Simulation summary

tetragonal CuS (P4_2/mmc, no. 131) (+3% biaxial strain in the (001) plane) was studied in DFT-PBEsol, where its mean density of states in a window of roughly ±0.2 eV centred on E_F equals 0.383 states/eV per atom, its Fermi-surface average of v_F equals 6.425 10⁵ m/s and its strain energy equals 8.564 meV atom⁻¹.

Within PBE+D3(BJ), monoclinic ordered WS1.75Se0.25 (Pm, no. 6) (+0.5% uniaxial strain along [010]) (remark: doubtful) is found to have an electron effective mass of 0.62 mₑ.

Within DFT-PBEsol, a sheet of TiPtSe4 (remark: doubtful) is found to have a mean density of states in a window of roughly ±0.2 eV centred on E_F of 0.264 states/eV per atom.

Within MACE-MPA-0 (machine-learned potential), tetragonal ZnSiSb2 (P4/mmm, no. 123) (remark: doubtful: it relaxed to a cell whose proportions differ from the given one's by over 8%) is found to have a cell volume per atom of 21.8 Å3/atom.